Calculated properties

| Formula | Symmetry | System | Theory | Remark | Result |
|---|---|---|---|---|---|
| ordered Hf0.75Zr0.25O2 | Pmm2 | Ta dopant on a Hf site (site 2 of 2), 1 of 6 replaced | DFT-PBEsol | doubtful | substitution energy 3.77 eV |
| Bi2Te2Se | R3m | sheet, 2 layers | PBE+D3(BJ) | - | cleavage energy 0.48 J/m2 |
| Co1 Fe1 Mn1 | I4mm | Au dopant on a Co site, with 11.1% gold | DFT-PBEsol | doubtful | lattice constant a 2.445 Å; lattice constant c 10.52 Å; mean distance from the doped site to its 12 nearest neighbours 2.529 Å; change in volume per atom 3.209 % |
| Sc5InN6 | C2/m | - | PET-OMat-S (machine-learned potential) | - | volume 11.8 Å³/atom |
| Ca1 O6 Sr1 Ti2 (100) surface | I-42m | 5.4 Å thick layer | DFT-PBE | - | electron affinity 2.31 eV |
| C2 Cd1 Mg1 Sc6 | Fm-3m | Sn dopant on a Mg site, 1 of 4 replaced | DFT-PBEsol | - | substitution energy -3.11 eV |
| Al1 Ga1 N1 P1 | R3m | Zn dopant on an Al site, 1 of 7 replaced | DFT-PBE | - | substitution energy 1.55 eV |
| ordered Zr0.75Ti0.25Se2 | Pmm2 | - | vdW-DF-C09 | doubtful: it includes the strain energy of another functional's geometry | formation energy -1.23 eV/atom |
| Al7 Co4 Cu3 | P3m1 | Cd dopant on a Cu site (next to 3 Al and 9 Cu), with 16.7% cadmium | DFT-PBE | - | density of states within about 0.4 eV of the Fermi level 0.648 states/eV per atom; spin polarisation near the Fermi level -32.93 %; net spin moment of the cell 6.691 μB; largest spin moment on one atom 1.222 μB |
| ordered GeSe0.75S0.25 | - | two-dimensional structure | DFT-PBEsol | - | ionization potential 4.65 eV |
| Cd5ZnS2Se4 | P3m1 | neutral Se-on-S antisite (site 2 of 2), 36-atom cell | DFT (r2SCAN) | doubtful | theoretical gap between filled and empty levels 1.154 eV |
| Au1 In1 Pd1 Sn1 (11-20) surface | P3m1 | 8.4 Å thick layer | DFT-PBE | - | theoretical band gap 0.00 eV |
| wurtzite indium nitride (10-10) surface | - | 6.1 Å thick layer | DFT (r2SCAN) | - | ionization potential 5.26 eV |
| Mg2 O3 Zn1 | - | (001) thin film, ~9 Å slab cut parallel to the {110} planes of the cubic parent structure | DFT-PBE | - | ionization potential 4.38 eV |
| Co2 Si2 Zr1 (100) surface | I4/mmm | 5.6 Å thick layer | DFT-PBEsol | - | density of states within about 0.2 eV of the Fermi level 1.038 states/eV per atom |
| B3 C1 Ir6 Lu1 Y1 | P-6m2 | - | SevenNet-l3i5 (machine-learned potential) | - | highest zone-centre vibration of the computed cell 747.6 cm⁻¹ |